pair of neutral Br and Pb atoms in vacuum, lowest potential curve found, separated-atom asymptote set to zero | scalar-relativistic LDA (remark: not checked against measurements) | interatomic potential energy U(r) at r = 0.35 Å 9797.6 eV | interatomic potential energy U(r) at r = 0.4 Å 6770.1 eV | interatomic potential energy U(r) at r = 0.45 Å 4772.1 eV | interatomic potential energy U(r) at r = 0.5 Å 3399.4 eV | interatomic potential energy U(r) at r = 0.6 Å 1834.7 eV | interatomic potential energy U(r) at r = 0.7 Å 1070.6 eV
benzotriazole adsorbed on amorphous SiO2 with 2.1 OSiMe3 and 2.1 OH per nm², coverage 0.69 per nm², intact | RPBE-D3//r²SCAN+rVV10 (remark: not checked against measurements; distant slab atoms move, so it may depend on the cell's size; one small patch, and a learned potential made the glass; the surface is metastable, as it has a lower form) | E_ads (negative for stable adsorption) -0.79 eV
monolayer MoS2, after replacing 11.5 S per nm² by 2 O each, 1.40 nm² cell | r²SCAN+rVV10 (remark: a rebuilt layer, which a real surface needn't reach) | E_VBM − E_vac of the slab -7.23 eV | conduction band edge position of the slab vs. vacuum -6.30 eV
InGaZnO4 in the amorphous phase, O atom (neighbours Ga at 1.85 Å (which has 4 O), Zn at 1.94 Å (4 O), Zn at 1.98 Å (4 O); 2.39 Å from the defect) at interstitial H (charge 0; as H on metal; nearest metals Zn at 2.0 Å, Ga at 2.3 Å, Ga at 2.5 Å, Zn at 2.6 Å and Zn at 2.7 Å) | DFT-r2SCAN (remark: a learned potential made the glass; the structure isn't a minimum in HSE06; this form is never the stable one in HSE06) | site-projected s spin magnetisation (PAW sphere) 0.003 electrons | p component of the local spin magnetization in the PAW sphere 0.049 electrons
monoclinic HfO2, fluorine–vacancy defect pair (F_O–V_Hf), charge -3, on the O site with 3 Hf at 2.04 to 2.14 Å, atom: Hf with 6 O at 2.05 to 2.23 Å and 1 F at 2.16 Å, 2.2 Å from the defect | PBEsol ΔSCF on r²SCAN geometries (remark: such values missed their lab check, which had only other elements; the frozen core may make Hf's shifts 10 to 20% too large) | Hf 4f core-electron binding energy shift (ΔCEBE) relative to the pristine lattice -0.38 eV
fcc Cu(110) with 8.3 × 10¹⁴ H atoms/cm², randomly deposited and annealed, average of 2 samples, 108 Å² surface supercell | LAK + Boltzmann transport (remark: the same calculation in r2SCAN missed its lab check; the samples are probably one ordered structure) | 1 − p, with p the Fuchs specularity parameter (0 for specular reflection) 0.992 | direction-averaged (ρ − ρ_bulk)·d per surface of a thick film 13.08 μΩ cm nm | surface-scattering contribution to the resistivity–thickness product per surface, thick-film limit, current along [1-10] 12.37 μΩ cm nm | surface-scattering contribution to the resistivity–thickness product per surface, thick-film limit, current along [001] 13.81 μΩ cm nm
ligand redistribution Co(CH2CHCH2)(CO)3(g) + Zn(C2H5)2(g) → Co(C2H5)(CO)3(g) + Zn(CH2CHCH2)(C2H5)(g) | r²SCAN-D4//ωB97X-D3(BJ) (remark: not checked against measurements; the saddle lies below the separated products) | singlet TS enthalpy relative to isolated reactants (T = 298 K) 48.8 kJ/mol
wurtzite AlN with Zn on 16.7% of the cation sites and Ti on 16.7% of the cation sites, (0001) film at -2% biaxial strain, one quasi-random Al32Zn8Ti8N48 cell, single domain | r²SCAN+rVV10 (remark: not checked against measurements) | piezoelectric stress constant e33 1.10 C/m² | piezoelectric stress constant e31 -0.66 C/m² | piezoelectric stress constant e15 -0.37 C/m² | thin-film piezoelectric stress constant e31,f (clamped) -1.06 C/m²
HfZrO4 (P-1), P on O's site, an ordered alloy, on the 2i site with 1 Hf + 2 Zr + 1 O neighbours at a mean 2.20 Å, with the pure elements as reservoirs | r²SCAN with HSE06 band edges (remark: not checked against measurements) | formation energy ΔEf with the Fermi level at the center of the bandgap 7.07 eV | energetically most favorable charge state, Fermi level halfway between VBM and CBM 3 e
amorphous Si3N4 with 4.3 NH2 and 4.3 NH per nm², reaction N-H* + IMe → N* and (IMe·H)* (IMe = 1,3-dimethylimidazol-2-ylidene), 1.16 nm² cell | ωB97M-V//r²SCAN+rVV10 with a CCSD(T) cluster correction (remark: not checked against measurements; its edge-sharing tetrahedra may be unusually reactive; one patch of a glass that a learned potential made; the slab has a lower form) | final-state energy with products adsorbed, relative to reactants at infinite separation -0.58 eV
gas-phase Ru(PF3)2 fragmentation yielding Ru(PF3) and PF3 | B2GP-PLYP-D3(BJ)//ωB97X-D3(BJ) (remark: not checked against measurements; a ground state's spin is unsure) | BDE(0 K) 1.75 eV
solid Y(iPr-guan)3, molecular crystal, space group P-1, Z = 2 in the primitive cell | PBE0-D4//rev-vdW-DF2 (remark: the same calculation in rev-vdW-DF2 missed its lab check on differences between like compounds; melting and decomposition are ignored; this method overstates metal-organics' vapor pressures, on average over tenfold) | base-10 logarithm of the vapor pressure in Pa at 25 °C -1.7 | base-10 logarithm of the vapor pressure in Pa at 150 °C 4.3 | base-10 logarithm of the vapor pressure in Pa at 200 °C 5.7 | base-10 logarithm of the vapor pressure in Pa at 250 °C 6.9 | temperature for a sublimation pressure of 1 Torr 368 K
hydrogen interstitial defect in amorphous In-Ga-Zn oxide of metal composition In:Ga:Zn = 3:1:1, structure 6, 168 atoms per cell, EF = EC, μ = ½E(H2) | DFT-HSE06 (remark: a learned potential made the glass; the activation energy is too high, to judge by measurements) | formation plus migration energy for long-range diffusion, from the lowest-energy site, charge state +1 0.17 eV
4H-SiC (P63mc), Cl on C's site next to interstitial H, 4H polytype, charge +2, Cs symmetry, local vibrational mode: the 3rd highest of 3, a bend or wag of H across its bond to Si | PBEsol at r²SCAN's lattice (remark: the structure may be metastable in r2SCAN) | harmonic vibrational frequency 1228 1/cm
GaSb, tin at the gallium position (Sn_Ga), charge state +1, free-carrier scattering neglected, defect concentration 1 × 10²⁰ cm⁻³, T = 300 K, RTA | r²SCAN + T-matrix and Boltzmann transport (remark: this method missed its lab check on dopants that give free carriers; the defect's scattering is probably a little low) | upper cutoff frequency for 50% of the cumulative phonon thermal conductivity 1.1 THz | phonon mean free path (MFP) at which cumulative κ reaches 50% of the total 560 nm
gaseous Zn(acac)2(thf), acac: acetylacetonato, thf: tetrahydrofuran | PBE0-D3(BJ) | permanent dipole moment 1.53 D | HOMO level -6.35 eV | calculated H-L gap 5.34 eV | zero-point vibrational energy 904.3 kJ/mol | absolute entropy at 298 K (standard state) 695 J/(mol K) | harmonic wavenumber of the most intense infrared absorption 1654 1/cm
gaseous YCl2(OEt), name: dichloro(ethoxo)yttrium | r²SCAN-D4//ωB97X-D3(BJ) (remark: not checked against measurements) | IP_vert 9.63 eV | adiabatic ionization energy 9.19 eV | VEA 1.04 eV | adiabatic electron affinity Eea 1.17 eV | vertical electron detachment energy of the anion 1.32 eV
25 cation% Mg-doped layered hexagonal ZnO (buckling suppressed, dopants filling complete columns parallel to c), Zn36Mg12O48 cell at its equilibrium lattice parameters | DFT-r2SCAN (remark: not checked against measurements) | a-axis lattice constant 3.447 angstrom | lattice parameter c 4.361 angstrom
clean ruthenium (0001) surface, HfI4 adsorbed on a full inhibitor layer of butylphosphonic acid (bound by BuPO3H2 → PC4H10O3* + ½ H2; 5.7 per nm²), 1.57 nm² periodic slab model | transition-state theory on optB88-vdW//r²SCAN+rVV10 (remark: not checked against measurements; the reference layer relaxed to a lower form; with estimated vibrations) | Arrhenius activation energy for molecular desorption (250 °C) 0.71 eV | log10(k_des/s⁻¹) for molecular desorption at 150 °C 9.3 | log10(k_des/s⁻¹) for molecular desorption at 250 °C 10.9 | log10(k_des/s⁻¹) for molecular desorption at 350 °C 12.0
gas-phase ion-pair dissociation e⁻ + Hf(CF3)Cl3 → Hf(CF3)Cl2⁺ (rearranged) + Cl⁻ + e⁻ | B2GP-PLYP-D3(BJ)//ωB97X-D3(BJ) (remark: not checked against measurements) | thermodynamic energy threshold E_thr at 0 K 7.49 eV
decomposition of adsorbed CHOH to adsorbed CH and adsorbed OH on Al/Sc-terminated Al3Sc(111) | r²SCAN+rVV10//rev-vdW-DF2 (remark: not checked against measurements) | reaction energy at infinite separation of the adsorbed species -1.54 eV
rhombohedral GeTe, titanium at the germanium position (Ti_Ge), optimal growth conditions for doping, Ti at -2.34 eV and Ge at 0 eV on a chemical-potential scale where the pure elements are 0 | r²SCAN+rVV10 with HSE06 band edges (remark: the defect may not keep this charge in a larger cell; not checked against measurements) | defect formation energy at the valence band maximum (q = -1) 2.33 eV | defect formation energy at the valence band maximum (q = -3) 4.05 eV | defect formation energy at the valence band maximum (q = -4) 4.95 eV
CH2C(C)N* dissociation to CH2CC* + N* over the hexagonal MoSi2(10-11) surface with Si termination | optB88-vdW//rev-vdW-DF2 (remark: not checked against measurements) | reaction energy at infinite separation of the adsorbed species 0.68 eV
MgAg2In (Fm-3m, cubic), structure optimized with r2SCAN | r²SCAN + Boltzmann transport with a constant relaxation time (remark: this method missed its lab check on Hall coefficients for a constant mean free path; the lattice has imaginary phonons at 295 K in one or more functionals) | ordinary Hall coefficient for ωcτ ≪ 1 at 295 K (RH < 0 for electrons) 1.56 ×10⁻¹⁰ m³/C
Mo atom inserted into amorphous Ta4N5, initial guess: largest voids, structure relaxed, mean across sites | DFT-r2SCAN (remark: a learned potential made the glass) | Bader charge of Mo at its equilibrium site 0.93 e | atomic volume of Mo at its relaxed site from Bader analysis 13.9 Å³ | Mo magnetic moment at the energy minimum 0.0 μB | nearest-neighbour distance from Mo at its equilibrium position 2.09 angstrom
pair of neutral Br and Te atoms in vacuum, lowest potential curve found, separated-atom asymptote set to zero | scalar-relativistic PBE0 (remark: not checked against measurements) | interatomic potential energy U(r) at r = 0.3 Å 10709.3 eV | interatomic potential energy U(r) at r = 0.35 Å 7301.0 eV | interatomic potential energy U(r) at r = 0.4 Å 5108.0 eV | interatomic potential energy U(r) at r = 0.45 Å 3603.0 eV | interatomic potential energy U(r) at r = 0.5 Å 2626.4 eV | interatomic potential energy U(r) at r = 0.6 Å 1504.4 eV
a-SiCN:H with 39 at.% H (modeled as Si36N22C28H54), reaction Si-H + CH3OH → Si-OCH3 + H2 of one molecule with one Si-H bond, at one 1.49 Å bond picked for a low product, with the attacked Si bonded to 1 H, 1 N and 2 C, and the leaving H to 1 Si | transition-state theory on r²SCAN+rVV10 (remark: not checked against measurements; the glass is a bond-switching model; no tunnelling or back reaction) | base-10 logarithm of the ZPE-inclusive rate prefactor in s⁻¹ at 25 °C 13.9 | intrinsic rate constant at 400 °C with the molecule in place at the bond (log10 of the value in s⁻¹) -0.1 | log10(r/s⁻¹) for the per-bond rate r at 400 °C and an equilibrium gas pressure of 1 bar -3.7 | base-10 logarithm of the ZPE-inclusive rate prefactor in s⁻¹ at 400 °C 12.9 | intrinsic rate constant at 900 °C with the molecule in place at the bond (log10 of the value in s⁻¹) 5.1 | log10(r/s⁻¹) for the per-bond rate r at 900 °C and an equilibrium gas pressure of 1 bar 0.2
ZrF4 bulk phase (C2/c), etch reaction ZrF4(s) + HI(g) → ZrF3I(g) + HF(g) | HSE06-D3(BJ)//r²SCAN+rVV10 (remark: only r2SCAN+rVV10 has a lab check's verdict) | overall reaction energy, normalised to the number of atoms removed 2.52 eV
rock salt-type ZnO:Ca (50% of cations), fully relaxed, single Zn24Ca24O48 SQS | DFT-r2SCAN (remark: the same calculation in HSE06 missed its lab check) | calculated bandgap (counting any defect levels) 2.7 eV
La(SiH3)Cl2⁻(g) → LaCl2⁻(g) + SiH3(g) | ωB97M-V//ωB97X-D3(BJ) (remark: not checked against measurements) | reaction energy for dissociation at 0 K 2.68 eV
Si, carbon–chlorine defect pair (C_Si–Cl_i), charge -1, Cs but nearly C3v symmetry, local vibrational mode: the highest of 3 | DFT-r2SCAN | harmonic vibrational frequency shift on substituting ¹³C for the defect's ¹²C -22.6 1/cm
diamond-cubic Ge (Fd-3m), Ca migration by the interstitial mechanism, path: the lowest for long-range travel, charge +2 | DFT-r2SCAN (remark: this method missed its lab check) | Em(ΔV/V0 = -1.5%, hydrostatic strain) 1.465 eV | Em(ΔV/V0 = +1.5%, hydrostatic strain) 1.384 eV | diffusion barrier with -2% equibiaxial strain applied in the (001) plane (most favourable orientation) 1.484 eV | diffusion barrier with +2% equibiaxial strain applied in the (001) plane (most favourable orientation) 1.346 eV | Em under [110] uniaxial stress at -1% strain (most favourable orientation) 1.391 eV | Em under [110] uniaxial stress at +1% strain (most favourable orientation) 1.360 eV